Calculated properties

1. perfect crystal of fcc Ag, minimal cell that admits no slip, under tension along the (111) plane normal at 0 K, no transverse strain or shear, positive stress means tension: PBEsol normal stress under 18% tensile strain 15.2 GPa, normal stress under 21% tensile strain 15.4 GPa, normal stress under 21.75% tensile strain 15.3 GPa, normal stress under 22.5% tensile strain 15.3 GPa, normal stress under 24% tensile strain 15.2 GPa, normal stress under 27% tensile strain 14.6 GPa
2. bixbyite In$_{2}$O$_{3}$(111) ALD starting surface with 3.4 bridging hydroxyls (OH) per nm², reaction O-H* + InMe2(dmp) → O-InMe2* + NMe2Pr (first ligand exchange; dmp = 3-dimethylaminopropyl), surface cell area 1.78 nm²: r2SCAN+rVV10 TS distance between the H and C atoms that become bonded 1.37 Å, TS distance between the In and O atoms that become bonded 2.11 Å, transition-state interatomic distance of the O–H bond broken in the reaction 1.27 Å, transition-state interatomic distance of the In–C bond broken in the reaction 3.82 Å, transition-state interatomic distance of the In–N bond broken in the reaction 2.55 Å, lower bound on the imaginary frequency of the transition state 1212 cm^-1
3. gallium interstitial in amorphous TiN, inserted into the largest voids, then relaxed, average over sites: RPBE on r2SCAN geometries (remark: not checked against measurements; a learned potential made the glass; an estimate, as the glass settled further at some sites; the glass settled further at some sites) heat of solution relative to bulk Ga 1.55 eV
4. AlGa$_{3}$P$_{4}$ (space group P$\bar{4}$3m), Cd atom occupying an Al lattice site (CdAl), ordered phase of the alloy, optimal growth conditions for incorporation, chemical potentials of -0.07 eV (Cd) and -1.23 eV (Al) relative to their elemental references: r2SCAN with HSE06 band edges (remark: not checked against measurements) defect formation energy ΔH$_{D}$,q (q = 0, E$_{F}$ = E$_{V}$) 1.36 eV, defect formation energy ΔH$_{D}$,q (q = -1, E$_{F}$ = E$_{V}$) 1.56 eV, defect formation energy with E$_{F}$ halfway between the VBM and CBM 0.42 eV
5. reaction Hf(HN(CH3)2)(N(CH3)2)2CpN* → Hf(N(CH3)2)2CpN* + HN(CH3)2* on Hf/N-terminated HfN(100): optB88-vdW//rev-vdW-DF2 (remark: this method puts whole depositions too far uphill) Δ$_{r}$E for separately adsorbed species -0.37 eV
6. m-hafnium dioxide, Mg–C defect pair (MgHf–CO), charge +1, spin 1/2, on the O site with 3 Hf at a mean 2.08 Å, about C1 symmetry, nucleus: Hf with 7 O at 2.01 to 2.27 Å and 1 C at 2.66 Å, 2.66 Å from the atom with the most spin: HSE06 (remark: the isotropic part lacks core polarization) ¹⁷⁷Hf HFC principal value A$_{ii}$ (lowest in magnitude) 20.4 MHz, principal component of A(¹⁷⁷Hf) with the second-largest magnitude 22.1 MHz, principal component of A(¹⁷⁷Hf) with the largest absolute value 24.8 MHz
7. amorphous InZnO_x (In/Zn = 5/1), O atom (bonded to 4 In; 3.43 Å from the defect) at an O vacancy with one H 3.4 Å away (charge -1; as H on metal; the missing O was bonded to 3 In and 1 Zn; the metals nearest to the vacant site are In at 1.7 Å, In at 2.0 Å, In at 2.4 Å, In at 2.5 Å and Zn at 3.7 Å): HSE06 on r2SCAN geometries (remark: such values missed their lab check; a learned potential made the glass; the structure isn't a minimum in HSE06; it may ionize in a larger cell; metals trap two of the electrons, and in HSE06 such forms are almost never as stable as charge +1) ¹⁷O quadrupole coupling constant (C_Q) 0.96 MHz
8. Zr(OH)$_{3}$-OZr(OH)$_{3}$ cluster model of ZrO$_{2}$ at the first transition state of zirconium–oxygen bond scission by HF$_{2}$⁻ in water, 6 further explicit waters, etchant at 1 mol/L, a path on which the metal first binds the new group; at this point: Zr-F forms: ωB97M-V/SMD//B3LYP-D4 Zr–O(leaving group) Wiberg bond index 0.46, IAO net charge q(Zr) of the central atom 1.74 e, IAO-derived partial atomic charge on the O being displaced -0.82 e, Wiberg bond index (WBI) for the incipient Zr–F bond 0.16